Au3Cu2Zn3 (10-10) (space group #189), 12.1 Å film
functional: r2SCAN+SOC
electron work function: 4.49 eV

Sr3PdCu, (010)-oriented slab, about 8 Å thick (on the ordered crystal's own axes)
functional: optB88-vdW
electron work function: 2.80 eV

TaWS3Se (space group #8), 2D sheet, 3 layers
functional: r2SCAN+D3(BJ)
remark: doubtful
electron work function: 6.00 eV

PdNiCu2 (space group R-3m), (10-10) surface, 6.0 Å film
functional: DFT (r2SCAN)
remark: doubtful
electron work function: 4.73 eV

TaRh3 (0001) (space group #194), 19.9 Å film
functional: DFT (r2SCAN)
electron work function: 4.95 eV

CuSn2 (space group Pnma), (001) surface, 5.9 Å film
functional: DFT (LDA)
electron work function: 4.59 eV

CoPdSi4 (11-20) (space group #166), 5.8 Å film
functional: optB88-vdW
remark: doubtful: the cell's symmetry or starting geometry may have kept it from a lower structure
electron work function: 4.85 eV

TiNi2Ga (110) (space group #123), 4.3 Å film
functional: DFT-PBEsol
electron work function: 4.38 eV

Mg2RhAu (110) (space group #225), 6.7 Å film
functional: DFT (r2SCAN)
electron work function: 4.25 eV

MgNi6In5 (100) (space group #12), 13.1 Å film
functional: DFT-PBEsol
electron work function: 4.61 eV

YAuSi (10-10) (space group #189), 12.0 Å film
functional: TM
electron work function: 2.93 eV

HfTa2Al2 (101) (space group #127), 10.8 Å film
functional: HISS
electron work function: 3.89 eV

NbW2Mo4 (100) (space group #69), 7.9 Å film
functional: DFT (r2SCAN)
electron work function: 4.09 eV

InNiGe (110) (space group #216), 10.4 Å film
functional: DFT-PBEsol
electron work function: 4.52 eV

ordered Ta0.5Nb0.5Ge2 (100) (space group #12), 8.5 Å film
functional: hybrid DFT (HSE06)
electron work function: 4.16 eV

Nb3MoRu2 (100) (space group #65), 8.9 Å film
functional: HISS
electron work function: 4.64 eV